Simulation summary

## W2MoReTe8 (Pm)
LDA results
computed E_gap: 0.00 eV